Simulation summary

* NiCo7Ti4 (P2/m): r²SCAN (remark: doubtful: the cell and its end members may not have kept one structure) mixing energy relative to TiCo2 and TiNi2 in the Fd-3m structure 4.320 meV/atom
* NiCoTi (Imma): PET-OMat-S (machine-learned potential) (remark: doubtful: the cell and its end members may not have kept one structure) mixing energy relative to TiCo2 and TiNi2 in the Fd-3m structure 1.733 meV/atom